Calculated properties

crystal & system & method & result \\
\hline
fourth transition state (TS4) of H₃PO₄ attack on the Si-N bond of the SiCN model cluster SiF₃-NHCH₃ in water & 3 further explicit waters, etchant at 1 mol/L, associative path; at this point: H transfer & B3LYP-D4/C-PCM & Si–N distance to the leaving group 1.946 Å; imaginary frequency (absolute value) 423 cm⁻¹ \\
fourth intermediate in the aqueous cleavage of the Si-N bond of SiF3-NHSiH3 (a cluster model of silicon nitride) by water & 2 further explicit waters, in pure water, associative path; at this point: adduct & B3LYP-D4/C-PCM & Si–N distance to the leaving group 1.967 Å; new Si–O bond length 1.630 Å; ∠(new bond, bond to LG) 87 deg \\
the fifth intermediate in the aqueous cleavage of the Si-N bond of Si(OSiH3)(NH2)2-NHSiH3 (a cluster model of silicon oxynitride) by water (helped by NH3) & 3 further explicit waters, etchant at 1 mol/L, associative path; at this point: adduct & B3LYP-D4/C-PCM & Si–N distance to the leaving group 2.011 Å \\
TS4 for the aqueous cleavage of the Si-N bond in the Si(NH₂)₂(OH)-NHSiH₃ cluster model of silicon nitride by HF₂⁻ & 2 further explicit waters, etchant at 1 mol/L, associative path; at this point: Si-N breaks and H transfer & B3LYP-D4/C-PCM & Si–N distance to the leaving group 3.384 Å; imaginary frequency (absolute value) 52 cm⁻¹ \\
the second intermediate in the aqueous cleavage of the Si-N bond of SiCl(OH)2-NHSiH3 (a cluster model of nitride with leftover Cl) by F⁻ with NH4⁺ & 3 further explicit waters, etchant at 1 mol/L, its parts already together, associative path; at this point: adduct & B3LYP-D4/C-PCM & Si–N distance to the leaving group 1.946 Å; new Si–F bond length 1.636 Å; ∠(new bond, bond to LG) 88 deg \\
transition state of the second step of aqueous silicon–nitrogen bond cleavage by H₂PO₄⁻ in the silicon nitride model compound Si(NH₂)F₂–NHSiH₃ & 3 further explicit waters, etchant at 1 mol/L, associative path; at this point: Si-O forms & B3LYP-D4/C-PCM & Si–N distance to the leaving group 1.719 Å; imaginary frequency (absolute value) 76 cm⁻¹; incipient Si–O bond length 2.774 Å; ∠(incoming group···central atom–leaving group) 177 deg \\
first transition state in the aqueous cleavage of the Si-N bond of SiCl(OH)2-NHSiH3 (a cluster model of nitride with leftover Cl) by H2F3⁻ & 3 further explicit waters, etchant at 1 mol/L, associative path; at this point: Si-F forms and H transfer & B3LYP-D4/C-PCM & Si–N distance to the leaving group 1.702 Å; imaginary frequency (absolute value) 169 cm⁻¹; incipient Si–F bond length 2.300 Å; ∠(incoming group···central atom–leaving group) 79 deg \\
the fourth transition state in the aqueous cleavage of the Si-N bond of Si(NH2)(OH)2-NHSiH3 (a cluster model of silicon nitride) by water (helped by NH3) & 3 further explicit waters, etchant at 1 mol/L, associative path; at this point: H transfer & B3LYP-D4/C-PCM & Si–N distance to the leaving group 2.036 Å; imaginary frequency (absolute value) 688 cm⁻¹ \\